First-principles data

orthorhombic Au2 Ba1 S4 Sn1 (C2221) was studied in r2SCAN, where its formation energy equals -0.9 eV per atom.

Within r²SCAN+rVV10, monoclinic Fe2 Ga2 Se5 (C2/m) is found to have a formation energy of -0.5 eV per atom.

Within r2SCAN, LaNi2As2 (I4/mmm) is found to have a formation energy of -0.9 eV per atom.

Within r2SCAN, MnRh5 (Cmmm) is found to have a formation energy of -0.1 eV per atom.

Within r2SCAN, hexagonal La1 Ni1 Sb1 (P63/mmc) is found to have a formation energy of -1.0 eV per atom.

Within r2SCAN, cubic Ca3 Ga1 O1 (Pm-3m) is found to have a formation energy of -1.5 eV per atom.

Within r2SCAN, monoclinic B4 Co3 Mn1 (Pm) is found to have a formation energy of -0.3 eV per atom.

trigonal Cr2 Ga4 O9 (P-3c1) was studied in r²SCAN+U, where its formation energy equals -2.2 eV per atom.

Within r2SCAN, tetragonal Ag3 Sc4 Zn1 (P4/mmm) is found to have a formation energy of -0.3 eV per atom.

tetragonal As1 Ge1 La1 Ni2 (P4/nmm) was studied in r2SCAN, where its formation energy equals -0.9 eV per atom.

cubic O26 Se1 Zn27 (F-43m) was studied in HSE06, where its formation energy equals -1.5 eV per atom.

Within r²SCAN+U, monoclinic K1 Lu1 Mn1 O6 W1 (P21) is found to have a formation energy of -2.7 eV per atom.

hexagonal In1 Ru1 Sc1 (P-62m) was studied in r2SCAN, where its formation energy equals -0.4 eV per atom.

tetragonal Ce1 Mn2 Si2 (I4/mmm) was studied in r2SCAN, where its formation energy equals -0.6 eV per atom.

Ga8Sb7P (F-43m) was studied in HSE06, where its formation energy equals -0.2 eV per atom.

lithiowodginite (LiTa3O8) was studied in r2SCAN, where its formation energy equals -3.0 eV per atom.